Computed values

Calculations on K₄CdP₂ (space group R3̄m, rhombohedral) with r²SCAN and r²SCAN+rVV10 yield an ε(0) of 7.6.
Calculations on K₂Pb(OH)₆ (space group R3̄, rhombohedral) with r²SCAN yield an ε(0) of 7.3.
Calculations on Mg3HgS4 (space group Pmn21) with r²SCAN yield a Fröhlich coupling constant α_h of 2.7 and an electron Fröhlich coupling constant of 1.1.
Calculations on free holes in BiSF (space group Pnma, orthorhombic) with r²SCAN + SOC yield a max. power factor/τ (T = 300 K) of 34 ×10¹⁰ W/(m K² s), a max. power factor/τ (T = 600 K) of 57 ×10¹⁰ W/(m K² s) and a max. power factor/τ (T = 900 K) of 67 ×10¹⁰ W/(m K² s).
With r²SCAN, we obtain for Al4GeO8 (space group C2/m) an average vibrational frequency of the aluminum atoms of 453 cm-1, an average vibrational frequency of the germanium atoms of 289 cm-1 and an average vibrational frequency of the oxygen atoms of 531 cm-1.
With r²SCAN+U, we obtain for MgMn2V2O8 (space group Amm2) (at 600 K) a grain-interior phonon thermal conductivity parallel to a at 100 nm grain size of 1.7 W/m·K, a κ_L along b in a single 100 nm grain of 1.9 W/m·K and a c-axis lattice thermal conductivity of a single 100 nm grain of 1.6 W/m·K.
Calculations on C10H12O14Y2 (space group P-1) with HSE yield an optical dielectric constant of 2.59, a real part of the refractive index of 1.61, a n_max − n_min of 0.083, a reflectivity below the band gap of 0.054 and an electronic polarizability volume of 29.9 Å³ per formula unit.
With r²SCAN, we obtain for Cu₃Nb₂O₈ (space group P1̄, triclinic) a minimum Nb–O interatomic distance of 1.80 Å and a minimum Cu–O interatomic distance of 1.88 Å.